Relaxed structures from a DFT study of these cases:
- N on Si's site with added H near the interface of SiO2 on Si0.75Ge0.25(001) strained to Si
- N on Si's site near the interface of SiO2 on Si0.75Ge0.25(001) strained to Si

They can include metastable forms and reference structures, such as a clean host or a free molecule. Learned potentials proposed many of the starting structures, and made any amorphous part.

A periodic cell (Ge20H6NO69Si112, charge -1), relaxed in r2SCAN:
208
Lattice="10.8886 0 0 0 10.8886 0 0.5327 0.1803 30.2467" pbc="T T T"
O 2.785 8.23 0.167
O 8.299 2.741 0.261
Si 1.629 7.134 0.623
Si 1.257 1.321 0.74
Si 4.383 4.15 0.667
Si 3.905 9.352 0.657
Si 7.223 1.6 0.792
Si 7.414 7.431 0.785
Si 9.112 9.156 0.777
Si 9.412 3.813 0.857
Si 2.786 5.451 1.878
Si 2.792 0.073 1.997
Si 8.293 5.572 1.977
Si 0.058 8.237 1.985
Si 5.54 8.244 1.984
Si 8.262 0.012 2.142
Si 5.661 2.81 2.084
Si 10.894 2.637 2.209
Si 4.186 1.438 3.342
Si 1.465 4.105 3.346
Si 4.15 6.822 3.311
Si 6.975 4.213 3.416
Si 9.669 6.84 3.405
Si 1.415 9.592 3.364
Si 6.825 9.586 3.444
Si 9.569 1.344 3.584
Si 2.845 2.793 4.728
Si 2.781 8.211 4.701
Ge 5.473 0.064 4.809
Si 8.279 2.861 4.837
Ge 0.105 5.445 4.801
Ge 5.515 5.502 4.776
Si 8.268 8.216 4.751
Ge 10.961 10.845 4.878
Si 4.103 9.535 6.137
Ge 1.474 1.434 6.161
Ge 6.899 1.469 6.174
Si 4.156 4.127 6.163
Ge 1.436 6.878 6.225
Ge 6.906 6.896 6.206
Si 9.553 9.516 6.249
Si 9.623 4.168 6.285
Si 5.514 2.798 7.547
Si 5.525 8.308 7.539
Si 2.809 10.909 7.531
Si 10.976 2.748 7.586
Si 2.846 5.485 7.564
Si 8.179 10.904 7.559
Si 8.288 5.582 7.679
Si 10.866 8.179 7.68
Si 9.6 1.339 8.903
Si 4.161 1.41 8.858
Si 1.503 4.082 8.898
Si 6.954 4.083 8.897
Si 4.227 6.875 8.888
Si 1.476 9.521 8.89
Si 6.963 9.481 8.939
Si 9.519 6.941 9.258
Ge 5.526 10.904 10.176
Si 2.873 2.744 10.263
Si 8.304 2.729 10.295
Ge 11.005 5.402 10.289
Ge 5.66 5.519 10.259
Si 2.858 8.196 10.277
Ge 10.893 10.746 10.287
N 8.768 7.744 10.669
Si 9.51 9.126 11.521
Ge 1.516 1.293 11.644
Ge 7.247 6.886 11.596
Si 4.214 9.57 11.639
Ge 6.89 1.354 11.662
Si 9.701 4.013 11.707
Si 4.287 4.081 11.661
Ge 1.557 6.753 11.683
Si 8.236 10.665 12.841
Si 5.686 8.242 12.882
Si 11.073 2.652 13.036
Si 10.98 8.064 13.009
Si 5.571 2.751 13.123
Si 2.972 5.398 13.054
Si 8.403 5.396 13.09
Si 2.892 10.871 13.103
Si 9.639 1.145 14.136
Si 4.391 6.853 14.28
Si 1.477 9.389 14.295
Si 1.597 4.018 14.385
Si 6.916 9.504 14.406
Si 4.206 1.402 14.527
Si 7.018 4.089 14.462
Si 9.701 6.761 14.5
Si 8.419 2.551 15.586
Si 2.896 8.102 15.63
Si 10.935 10.69 15.558
Ge 11.133 5.367 15.805
Ge 5.825 5.698 15.815
Si 8.302 8.182 15.783
Si 3.056 2.944 15.931
Ge 5.607 10.898 15.871
O 1.075 0.861 16.276
Si 10.083 3.556 16.902
Si 3.993 9.574 17.049
Si 7.34 1.138 17.104
Si 4.248 4.577 17.057
Si 1.868 6.542 17.081
Si 9.444 9.723 17.067
Si 0.824 1.98 17.417
O 2.335 2.59 17.427
Ge 6.97 7.156 17.49
O 3.074 5.58 17.643
O 8.401 10.88 17.626
H 3.035 10.479 17.745
H 9.561 3.907 18.235
O 5.067 3.971 18.334
O 6.872 2.018 18.403
O 1.149 7.22 18.385
O 10.014 8.947 18.405
Si 5.363 8.549 18.588
O 0.337 1.204 18.756
Si 6.371 3.396 19.083
Si 10.678 7.658 19.135
O 7.589 4.472 19.174
O 9.644 6.394 19.185
Si 8.054 6.028 19.375
O 5.95 9.846 19.442
O 4.76 7.534 19.746
Si 10.945 1.238 20.34
O 5.891 3.078 20.581
O 11.092 8.13 20.632
O 9.356 1.187 20.719
O 0.7 2.603 20.889
Si 5.654 10.408 20.936
O 4.657 0.787 21.008
O 7.79 6.348 20.968
O 0.721 10.776 20.962
O 3.291 2.994 21.201
Si 4.741 2.348 21.437
Si 4.576 7.672 21.352
O 1.608 4.972 21.634
Si 10.95 9.43 21.582
O 7.053 10.901 21.555
O 3.053 7.276 21.726
Si 8.612 0.246 21.823
Si 1.816 3.352 21.774
O 4.951 9.199 21.769
O 9.364 9.7 21.816
O 5.539 6.673 22.172
Si 7.04 6.129 22.393
Si 2.34 6.084 22.555
O 7.008 4.57 22.855
O 5.219 2.55 22.975
O 0.776 9.161 22.999
O 8.757 0.93 23.274
O 1.582 2.814 23.278
O 3.482 5.263 23.356
O 7.706 6.988 23.599
O 1.338 6.7 23.657
Si 6.217 3.517 23.812
H 2.017 3.237 24.026
Si 0.659 8.07 24.18
O 10.016 7.755 24.502
O 7.226 2.572 24.644
Si 8.103 1.213 24.717
O 5.354 4.371 24.887
Si 3.935 5.134 24.893
Si 8.57 7.241 24.946
O 7.185 10.825 25.158
O 1.363 8.636 25.502
O 2.761 4.23 25.561
O 4.062 6.593 25.562
O 9.332 1.462 25.736
O 8.698 5.838 25.76
O 7.943 8.394 25.908
O 5.426 8.861 25.964
H 2.804 10.622 26.112
Si 6.872 9.587 26.169
O 0.75 2.733 26.387
Si 4.535 7.687 26.663
Si 2.121 9.453 26.675
Si 10.15 2.266 26.869
Si 2.026 3.605 26.861
O 9.337 3.634 27.211
Si 8.95 5.213 27.237
O 3.229 8.415 27.289
O 3.096 2.651 27.6
O 5.264 4.19 27.666
O 6.907 10.222 27.665
O 1.61 4.825 27.823
O 5.395 6.869 27.774
O 1.049 9.96 27.779
O 10.165 6.056 27.929
O 5.353 1.483 27.991
O 10.342 1.219 28.094
O 7.585 5.382 28.077
Si 4.55 2.857 28.278
Si 6.003 5.478 28.354
Si 6.133 0.267 28.747
Si 0.559 5.565 28.806
Si 11.008 10.802 28.809
O 9.89 9.81 29.441
O 1.356 6.77 29.527
H 7.659 7.388 29.593
O 5.078 10.227 29.552
O 7.2 0.971 29.726
O 4.404 3.159 29.86
O 10.888 4.484 29.858
H 2.318 2.481 30.033
O 5.739 5.404 29.954
O 0.981 0.393 30.079

A periodic cell (Ge20H6NO69Si112, charge -1), relaxed in r2SCAN:
208
Lattice="10.8886 0 0 0 10.8886 0 0.5327 0.1803 30.2467" pbc="T T T"
O 2.854 8.165 0.167
O 8.362 2.676 0.267
Si 1.701 7.069 0.629
Si 1.33 1.254 0.743
Si 4.457 4.093 0.662
Si 3.975 9.286 0.656
Si 7.287 1.533 0.793
Si 7.515 7.338 0.788
Si 9.202 9.073 0.777
Si 9.48 3.741 0.866
Si 2.864 5.385 1.871
Si 8.369 5.481 2.013
Si 0.154 8.171 2.011
Si 5.636 8.17 1.954
Si 2.864 10.887 2.007
Si 5.727 2.741 2.087
Si 8.329 10.808 2.116
Si 0.079 2.563 2.206
Si 1.543 4.034 3.33
Si 4.271 6.745 3.279
Si 4.258 1.367 3.355
Si 9.743 6.776 3.413
Si 1.54 9.508 3.406
Si 6.892 9.514 3.439
Si 9.653 1.219 3.545
Si 7.053 4.093 3.454
Si 2.915 2.726 4.728
Si 2.978 8.136 4.707
Si 8.355 2.665 4.834
Ge 0.193 5.373 4.777
Ge 5.595 5.425 4.777
Si 8.333 8.156 4.752
Ge 5.552 10.875 4.83
Ge 0.154 10.765 4.881
Ge 1.601 6.802 6.13
Ge 1.565 1.348 6.162
Si 4.244 4.041 6.163
Si 9.71 4.006 6.178
Ge 7.007 6.799 6.205
Si 4.268 9.459 6.241
Ge 6.981 1.307 6.274
Si 9.655 9.417 6.251
Si 2.916 5.411 7.538
Si 8.421 5.409 7.533
Si 0.137 8.036 7.545
Si 0.172 2.688 7.561
Si 5.591 2.73 7.571
Si 2.873 10.83 7.559
Si 5.7 8.176 7.682
Si 8.325 10.748 7.694
Si 4.206 1.363 8.877
Si 9.65 1.367 8.921
Si 1.552 4.044 8.883
Si 6.997 4.101 8.876
Si 4.21 6.833 8.908
Si 9.602 6.842 8.929
Si 1.449 9.474 8.871
Si 7.076 9.401 9.265
Ge 11.002 5.405 10.175
Si 2.896 2.723 10.265
Si 8.298 2.754 10.293
Ge 5.658 5.523 10.256
Si 2.835 8.205 10.275
Ge 10.883 10.754 10.285
Ge 5.535 10.905 10.288
N 7.892 8.624 10.657
Si 9.252 9.39 11.526
Ge 1.454 1.351 11.642
Ge 1.454 6.793 11.631
Ge 7.022 7.11 11.592
Ge 6.854 1.46 11.713
Si 4.238 4.135 11.664
Si 9.66 4.117 11.654
Si 4.113 9.616 11.682
Si 10.785 8.117 12.871
Si 11.005 2.753 13.008
Si 2.883 5.472 13.026
Si 8.34 5.565 12.978
Si 5.511 8.308 12.994
Si 8.182 10.868 12.993
Si 5.502 2.839 13.149
Si 2.791 10.941 13.119
Si 9.574 1.344 14.229
Si 1.294 9.459 14.208
Si 4.224 6.927 14.338
Si 1.535 4.082 14.362
Si 6.953 4.246 14.405
Si 6.824 9.589 14.433
Si 4.136 1.462 14.539
Si 9.618 6.843 14.476
Si 8.319 2.73 15.638
Si 2.716 8.206 15.615
Si 10.847 10.79 15.551
Ge 11.058 5.429 15.769
Ge 5.733 5.786 15.804
Si 8.226 8.261 15.781
Si 2.988 3.016 15.921
Ge 5.509 10.959 15.907
O 1.053 0.878 16.296
Si 10.036 3.64 16.936
Si 4.174 4.65 17.048
Si 7.243 1.228 17.103
Si 1.772 6.615 17.057
Si 3.875 9.627 17.061
Si 9.365 9.81 17.061
Si 0.771 2.025 17.407
O 2.269 2.663 17.419
Ge 6.894 7.22 17.473
O 2.999 5.671 17.606
O 8.328 10.981 17.604
H 2.958 10.53 17.811
O 4.972 4.043 18.338
H 9.626 4.016 18.304
O 6.765 2.071 18.422
O 1.057 7.273 18.369
O 9.942 9.035 18.4
Si 5.281 8.581 18.576
O 11.173 1.259 18.753
Si 6.28 3.464 19.081
O 7.513 4.525 19.132
Si 10.595 7.728 19.117
O 9.555 6.472 19.153
Si 7.975 6.08 19.354
O 5.874 9.884 19.417
O 4.738 7.552 19.753
Si 10.9 1.273 20.337
O 5.814 3.162 20.587
O 11.034 8.172 20.613
O 9.313 1.21 20.714
O 0.649 2.635 20.899
Si 5.615 10.436 20.92
O 4.635 0.826 20.998
O 7.742 6.363 20.957
O 0.684 10.811 20.95
O 3.239 2.995 21.25
Si 4.561 7.695 21.36
Si 4.705 2.379 21.451
O 7.024 10.908 21.532
O 1.582 4.994 21.635
Si 10.922 9.463 21.577
O 3.041 7.286 21.732
Si 8.577 0.268 21.82
Si 1.762 3.373 21.796
O 4.918 9.23 21.762
O 9.34 9.729 21.835
O 5.527 6.711 22.2
Si 7.024 6.139 22.398
Si 2.329 6.093 22.557
O 6.992 4.576 22.855
O 5.217 2.55 22.982
O 0.777 9.178 22.974
O 8.717 0.957 23.268
O 1.495 2.853 23.3
O 3.466 5.261 23.356
O 7.732 6.974 23.596
O 1.333 6.714 23.66
Si 6.214 3.519 23.818
H 1.958 3.253 24.045
Si 0.672 8.097 24.167
O 10.029 7.794 24.501
Si 8.092 1.214 24.728
O 7.214 2.574 24.666
O 5.351 4.377 24.888
Si 3.925 5.124 24.891
Si 8.6 7.233 24.939
O 7.188 10.811 25.163
O 1.403 8.662 25.472
O 2.765 4.198 25.556
O 4.051 6.577 25.57
O 9.333 1.447 25.738
O 8.768 5.83 25.748
O 7.954 8.369 25.906
O 5.44 8.834 25.969
H 2.87 10.616 26.117
Si 6.887 9.562 26.167
O 0.779 2.68 26.403
Si 4.547 7.661 26.67
Si 2.162 9.453 26.662
Si 10.168 2.233 26.875
Si 2.054 3.562 26.864
O 9.374 3.614 27.208
Si 8.995 5.196 27.226
O 3.244 8.398 27.292
O 3.139 2.618 27.595
O 5.306 4.151 27.656
O 6.943 10.182 27.666
O 1.644 4.783 27.826
O 5.404 6.832 27.776
O 1.081 9.959 27.752
O 10.205 6.025 27.945
O 5.393 1.439 27.981
O 7.616 5.371 28.039
O 10.345 1.181 28.1
Si 4.596 2.816 28.268
Si 6.037 5.444 28.34
Si 6.173 0.229 28.746
Si 0.599 5.522 28.815
Si 11.044 10.771 28.805
O 9.96 9.746 29.443
O 1.405 6.72 29.54
H 7.774 7.283 29.596
O 5.122 10.187 29.554
O 7.244 0.932 29.72
O 4.47 3.109 29.853
O 10.935 4.434 29.861
O 5.803 5.352 29.945
O 1.033 0.36 30.064
H 2.417 2.414 30.051

A periodic cell (Ge20H6NO69Si112, net moment 1 μB), relaxed in r2SCAN:
208
Lattice="10.8886 0 0 0 10.8886 0 0.5327 0.1803 30.2467" pbc="T T T"
O 2.793 8.22 0.17
O 8.308 2.734 0.263
Si 1.637 7.124 0.615
Si 3.914 9.344 0.647
Si 1.262 1.31 0.733
Si 4.391 4.142 0.658
Si 7.232 1.591 0.784
Si 7.425 7.419 0.786
Si 9.122 9.146 0.777
Si 9.423 3.804 0.851
Si 2.794 5.442 1.872
Si 2.803 0.064 1.989
Si 8.304 5.559 1.978
Si 0.071 8.227 1.983
Si 5.547 8.234 1.977
Si 5.669 2.8 2.076
Si 8.273 10.894 2.137
Si 10.906 2.631 2.205
Si 4.194 1.432 3.335
Si 1.476 4.098 3.34
Si 4.159 6.811 3.304
Si 6.982 4.194 3.414
Si 9.68 6.832 3.399
Si 1.434 9.584 3.36
Si 6.833 9.578 3.431
Si 9.581 1.336 3.577
Si 2.855 2.786 4.723
Si 2.794 8.197 4.701
Si 8.277 8.211 4.737
Ge 5.483 0.052 4.797
Si 8.293 2.846 4.839
Ge 0.114 5.437 4.793
Ge 5.518 5.483 4.766
Ge 0.093 10.843 4.867
Si 4.111 9.537 6.134
Ge 1.489 1.428 6.159
Ge 6.897 1.456 6.17
Si 4.165 4.113 6.162
Ge 1.446 6.865 6.218
Ge 6.928 6.87 6.182
Si 9.583 9.498 6.226
Si 9.637 4.16 6.279
Si 5.502 8.233 7.512
Si 2.817 10.902 7.534
Si 8.26 10.93 7.534
Si 10.993 2.749 7.581
Si 5.525 2.79 7.552
Si 2.848 5.471 7.559
Si 8.293 5.567 7.67
Si 10.887 8.176 7.67
Si 6.823 9.63 8.816
Si 4.157 1.415 8.857
Si 9.627 1.36 8.924
Si 1.497 4.09 8.903
Si 6.955 4.083 8.899
Si 4.21 6.852 8.908
Si 1.479 9.523 8.892
Si 9.512 6.955 9.234
Si 8.307 2.741 10.299
Si 2.867 2.751 10.271
Ge 10.996 5.415 10.294
Ge 5.655 5.507 10.267
Si 2.85 8.196 10.281
Ge 10.908 10.755 10.292
Ge 5.494 10.944 10.255
N 8.651 7.871 10.534
Si 9.488 9.148 11.495
Ge 7.232 6.909 11.576
Ge 1.517 1.302 11.657
Ge 6.91 1.381 11.691
Si 9.699 4.022 11.716
Si 4.28 4.08 11.673
Ge 1.554 6.756 11.691
Si 4.193 9.555 11.667
Si 5.68 8.241 12.9
Si 8.234 10.673 12.859
Si 11.071 2.66 13.045
Si 10.956 8.066 12.994
Si 5.565 2.761 13.141
Si 2.965 5.401 13.063
Si 8.397 5.417 13.082
Si 2.881 10.877 13.121
Si 9.637 1.156 14.147
Si 4.382 6.852 14.294
Si 1.452 9.395 14.29
Si 1.593 4.023 14.395
Si 6.911 9.508 14.417
Si 4.202 1.405 14.542
Si 7.011 4.111 14.465
Si 9.692 6.77 14.505
Si 8.411 2.565 15.586
Si 2.878 8.108 15.624
Si 10.929 10.699 15.569
Ge 11.124 5.371 15.808
Ge 5.82 5.708 15.831
Si 8.297 8.19 15.793
Si 3.051 2.949 15.943
Ge 5.599 10.898 15.88
O 1.076 0.871 16.27
Si 10.078 3.559 16.908
Si 3.977 9.575 17.05
Si 7.329 1.148 17.105
Si 4.242 4.584 17.072
Si 1.857 6.551 17.083
Si 9.439 9.733 17.08
Si 0.819 1.98 17.424
O 2.329 2.596 17.434
Ge 6.967 7.165 17.503
O 3.064 5.59 17.639
O 8.394 10.894 17.622
H 3.019 10.487 17.735
H 9.549 3.915 18.236
O 5.057 3.985 18.349
O 6.858 2.032 18.394
O 1.139 7.236 18.378
O 10.003 8.955 18.412
Si 5.35 8.554 18.595
O 11.213 1.196 18.751
Si 6.364 3.404 19.094
Si 10.672 7.666 19.143
O 7.584 4.478 19.168
O 9.641 6.399 19.178
Si 8.055 6.029 19.384
O 5.931 9.858 19.434
O 4.756 7.534 19.746
Si 10.946 1.238 20.343
O 5.895 3.075 20.588
O 11.09 8.133 20.635
O 9.359 1.193 20.724
O 0.712 2.606 20.87
Si 5.65 10.412 20.938
O 4.652 0.789 21.015
O 7.794 6.347 20.972
O 0.724 10.776 20.96
O 3.297 3.004 21.203
Si 4.741 2.35 21.448
Si 4.576 7.671 21.356
O 7.055 10.905 21.541
O 1.607 4.975 21.634
Si 10.951 9.433 21.589
O 3.054 7.276 21.728
Si 8.612 0.249 21.825
Si 1.818 3.355 21.771
O 4.957 9.197 21.767
O 9.365 9.703 21.815
O 5.54 6.668 22.167
Si 7.041 6.126 22.399
Si 2.341 6.084 22.558
O 7.01 4.567 22.858
O 5.223 2.548 22.983
O 0.777 9.162 23.002
O 8.752 0.929 23.277
O 1.575 2.808 23.27
O 3.484 5.261 23.357
O 7.706 6.986 23.602
O 1.343 6.702 23.662
Si 6.221 3.516 23.819
H 2.011 3.224 24.02
Si 0.662 8.07 24.184
O 10.019 7.751 24.504
Si 8.101 1.21 24.721
O 7.229 2.571 24.653
O 5.357 4.371 24.893
Si 3.936 5.129 24.894
Si 8.574 7.237 24.946
O 7.182 10.821 25.159
O 1.362 8.638 25.506
O 2.764 4.218 25.558
O 4.059 6.585 25.57
O 9.33 1.451 25.744
O 8.702 5.833 25.76
O 7.946 8.388 25.911
O 5.427 8.855 25.967
H 2.809 10.622 26.117
Si 6.874 9.579 26.166
O 0.752 2.722 26.391
Si 4.534 7.682 26.666
Si 2.126 9.451 26.676
Si 10.15 2.258 26.872
Si 2.029 3.595 26.857
O 9.341 3.627 27.217
Si 8.953 5.207 27.234
O 3.23 8.412 27.295
O 3.099 2.644 27.603
O 5.267 4.185 27.67
O 6.914 10.213 27.665
O 1.617 4.817 27.822
O 5.394 6.865 27.782
O 1.057 9.958 27.787
O 10.166 6.049 27.934
O 5.36 1.479 27.995
O 10.343 1.216 28.104
O 7.589 5.379 28.079
Si 4.553 2.85 28.274
Si 6.007 5.474 28.35
Si 6.141 0.26 28.739
Si 0.565 5.557 28.798
Si 11.01 10.796 28.809
O 9.894 9.798 29.445
O 1.361 6.763 29.526
H 7.674 7.371 29.596
O 5.087 10.221 29.551
O 7.207 0.957 29.728
O 4.408 3.15 29.862
O 10.902 4.48 29.863
H 2.325 2.466 30.024
O 5.748 5.398 29.956
O 0.973 0.38 30.095

A periodic cell (Ge20H6NO69Si112, net moment 1 μB), relaxed in r2SCAN:
208
Lattice="10.8886 0 0 0 10.8886 0 0.5327 0.1803 30.2467" pbc="T T T"
O 2.847 8.173 0.17
O 8.356 2.685 0.268
Si 1.69 7.078 0.618
Si 3.966 9.296 0.649
Si 1.317 1.259 0.736
Si 4.447 4.101 0.653
Si 7.278 1.543 0.785
Si 7.501 7.347 0.789
Si 9.189 9.083 0.775
Si 9.473 3.753 0.856
Si 2.853 5.396 1.864
Si 8.358 5.489 2.006
Si 0.145 8.18 2.003
Si 5.622 8.181 1.955
Si 2.855 10.898 2.001
Si 5.717 2.75 2.08
Si 8.32 10.823 2.115
Si 0.073 2.579 2.2
Si 4.248 1.379 3.349
Si 1.535 4.046 3.326
Si 4.252 6.754 3.277
Si 7.041 4.103 3.447
Si 9.733 6.786 3.401
Si 1.529 9.52 3.397
Si 6.882 9.528 3.433
Si 9.645 1.24 3.54
Si 2.905 2.738 4.723
Si 2.961 8.151 4.709
Si 8.326 8.166 4.738
Si 8.341 2.681 4.835
Ge 0.177 5.385 4.767
Ge 5.575 5.428 4.767
Ge 5.541 10.886 4.822
Ge 0.151 10.787 4.869
Ge 1.586 6.801 6.126
Ge 1.556 1.365 6.16
Si 9.706 4.021 6.178
Si 4.229 4.051 6.163
Ge 6.977 6.822 6.18
Si 9.636 9.447 6.228
Si 4.257 9.475 6.236
Ge 6.966 1.318 6.266
Si 2.905 5.423 7.543
Si 8.343 5.392 7.509
Si 0.16 8.116 7.523
Si 0.161 2.7 7.563
Si 5.575 2.733 7.568
Si 2.872 10.85 7.555
Si 5.682 8.182 7.673
Si 8.321 10.771 7.682
Si 9.737 6.71 8.816
Si 4.214 1.357 8.882
Si 9.65 1.372 8.922
Si 1.554 4.042 8.883
Si 6.971 4.086 8.896
Si 4.207 6.835 8.91
Si 1.469 9.503 8.891
Si 7.092 9.391 9.239
Si 2.902 2.719 10.273
Si 8.296 2.748 10.298
Ge 11.038 5.377 10.254
Ge 5.644 5.519 10.265
Si 2.846 8.209 10.28
Ge 10.891 10.771 10.291
Ge 5.549 10.895 10.293
N 8.022 8.504 10.518
Si 9.275 9.365 11.496
Ge 7.046 7.094 11.572
Ge 1.464 1.354 11.656
Ge 6.857 1.457 11.72
Si 4.236 4.128 11.676
Si 9.645 4.095 11.683
Ge 1.481 6.813 11.66
Si 4.123 9.612 11.691
Si 10.793 8.116 12.89
Si 11.011 2.741 13.028
Si 2.892 5.464 13.046
Si 8.339 5.558 12.996
Si 5.534 8.3 12.984
Si 8.183 10.84 12.972
Si 2.801 10.937 13.128
Si 5.505 2.833 13.158
Si 9.581 1.309 14.219
Si 1.311 9.453 14.22
Si 4.254 6.913 14.339
Si 1.539 4.078 14.379
Si 6.955 4.233 14.42
Si 6.837 9.578 14.437
Si 4.142 1.456 14.549
Si 9.623 6.837 14.488
Si 8.33 2.705 15.626
Si 2.738 8.191 15.611
Si 10.858 10.777 15.564
Ge 11.061 5.424 15.783
Ge 5.748 5.778 15.823
Si 8.233 8.255 15.792
Si 2.995 3.009 15.935
Ge 5.519 10.95 15.906
O 1.055 0.889 16.285
Si 10.038 3.626 16.935
Si 7.25 1.22 17.105
Si 4.181 4.644 17.064
Si 1.78 6.612 17.065
Si 3.882 9.621 17.058
Si 9.375 9.803 17.076
Si 0.775 2.018 17.417
O 2.274 2.656 17.426
Ge 6.906 7.218 17.491
O 3.003 5.664 17.61
O 8.334 10.974 17.604
H 2.953 10.532 17.782
H 9.595 3.999 18.291
O 6.772 2.075 18.41
O 4.981 4.043 18.351
O 1.066 7.284 18.365
O 9.942 9.025 18.41
Si 5.282 8.582 18.584
O 11.173 1.241 18.749
Si 6.29 3.46 19.093
O 7.521 4.522 19.137
Si 10.605 7.724 19.13
O 9.572 6.462 19.155
Si 7.992 6.072 19.37
O 5.869 9.889 19.415
O 4.732 7.551 19.749
Si 10.91 1.268 20.341
O 5.829 3.145 20.593
O 11.044 8.171 20.622
O 9.323 1.211 20.718
O 0.666 2.636 20.877
Si 5.619 10.435 20.926
O 4.636 0.821 21.009
O 7.756 6.361 20.966
O 0.695 10.808 20.954
O 3.251 3.003 21.248
Si 4.56 7.689 21.361
Si 4.71 2.375 21.461
O 7.033 10.906 21.522
O 1.583 4.995 21.634
Si 10.931 9.463 21.588
O 3.04 7.287 21.731
Si 8.583 0.268 21.823
Si 1.77 3.375 21.789
O 4.93 9.221 21.761
O 9.349 9.731 21.838
O 5.527 6.696 22.185
Si 7.025 6.135 22.403
Si 2.329 6.094 22.559
O 6.997 4.573 22.858
O 5.221 2.55 22.99
O 0.784 9.179 22.985
O 8.713 0.96 23.27
O 1.495 2.846 23.288
O 3.468 5.262 23.355
O 7.715 6.979 23.603
O 1.336 6.714 23.665
Si 6.217 3.52 23.826
H 1.959 3.239 24.035
Si 0.668 8.093 24.173
O 10.022 7.787 24.491
Si 8.09 1.215 24.73
O 7.215 2.578 24.676
O 5.353 4.382 24.891
Si 3.925 5.125 24.89
Si 8.593 7.235 24.94
O 7.185 10.813 25.165
O 1.383 8.656 25.489
O 2.766 4.196 25.554
O 4.046 6.578 25.573
O 9.332 1.446 25.741
O 8.759 5.83 25.749
O 7.955 8.371 25.912
O 5.438 8.836 25.97
H 2.852 10.618 26.114
Si 6.885 9.563 26.165
O 0.773 2.683 26.403
Si 4.542 7.665 26.668
Si 2.153 9.453 26.665
Si 10.163 2.236 26.875
Si 2.048 3.565 26.859
O 9.368 3.616 27.215
Si 8.986 5.197 27.224
O 3.242 8.404 27.296
O 3.128 2.622 27.6
O 5.298 4.156 27.662
O 6.939 10.183 27.668
O 1.639 4.789 27.822
O 5.397 6.838 27.781
O 1.084 9.961 27.771
O 10.194 6.029 27.946
O 5.387 1.446 27.984
O 7.611 5.375 28.046
O 10.342 1.187 28.107
Si 4.586 2.821 28.266
Si 6.032 5.45 28.338
Si 6.169 0.234 28.739
Si 0.594 5.529 28.804
Si 11.034 10.775 28.806
O 9.945 9.749 29.444
O 1.397 6.728 29.535
H 7.759 7.289 29.6
O 5.118 10.196 29.556
O 7.237 0.934 29.722
O 4.458 3.113 29.856
O 10.936 4.446 29.864
O 5.796 5.36 29.947
H 2.402 2.408 30.034
O 1.001 0.358 30.089
